Calculated properties

At the a mean-field microkinetic model on optB88-vdW//rev-vdW-DF2 (worse than guessing on published processes) level, thermal ALD of Mo on Mo(321) using MoO$_2$I$_2$ and SiH$_4$ (doses: 10 Pa for 2 s then 100 Pa for 10 s, with 5 s purges) (remark: this model missed its lab check; every site acts as a step edge in the model; some by-products' volatility is assumed; saturation is unsure, as dense layers rebuild the surface; no growth of Mo, with solid SiO2 favoured; that may be false, as this functional puts deposition too far uphill; the precursor alone deposits more if its residues can form a compound) shows a net GPC (Mo, 300 °C) of 0.00 atoms/nm².